Simulation summary

formula  symmetry  functional  volume [Å³/atom]
Mn3Fe8O16  P2  r2SCAN+U  11.0